First-principles data

Mn diffusion along the coincidence-site-lattice interface between Rh(111) and β-Si₃N₄(0001) (25:3 supercell match, relative rotation 30°, with the strain (2% and 2%) applied to Si₃N₄) was studied in RPBE (remark: the same calculation in r2SCAN missed its lab check; an idealized interface), where its energy of the substitutional Mn above the most stable state of Mn there equals 0.00 eV, its energy of the pair of substitutional Mn and a vacancy on Rh sites above the most stable state of Mn there equals 0.68 eV and its energy of the Mn interstitial or interstitialcy above the most stable state of Mn there equals 0.68 eV.
CH4 adsorbed on Si-terminated NiSi2(111) precovered with 5.2 CH3 per nm² (1.15 nm² cell) was studied in r2SCAN+rVV10//rev-vdW-DF2 (remark: the same calculation in rev-vdW-DF2 missed its lab check on clean surfaces), where its adsorption energy (negative if bound) equals -0.15 eV and its change in adsorption energy from the clean surface (positive if weaker) equals -0.03 eV.
Within r2SCAN, the recoil ejection of Si from the surface of rearranged form of amorphous SiO2 with OH (kick along the outward normal to the Si atom and not to its ligands, which has 4 Si-O bonds to the surface or its ligands and lies 2.57 Å below the highest atom, 1.45 nm² cell at 0 K) (remark: a learned potential made the glass) is found to have a mean length of its Si-O bonds to the surface or its ligands (before the kick) of 1.62 Å, a Bader charge of the kicked Si (before the kick) of 3.23 e and a mean Bader charge of the O bonded to it (before the kick) of -1.57 e.
The reaction N-H* + N-Ti(OiPr)3* → (N)2Ti(OiPr)2* + iPrOH (later ligand exchange; following N-H* + Ti(OiPr)4 → N-Ti(OiPr)3* + iPrOH; the grafted Ti is bonded to one NH of the surface) on β-phase Si₃N₄(0001) at coverages of 6.0 NH₂ nm⁻² and 6.0 NH nm⁻² (periodic cell with a 1.50 nm² cross section) was studied in HSE06-D3(BJ)//r2SCAN+rVV10 (remark: not checked against measurements; may be largely strain), where its reaction energy (to the separated products) equals 1.51 eV, its reaction energy (to the adsorbed products, before desorption) equals 0.89 eV and its desorption energy of the gaseous product equals 0.62 eV.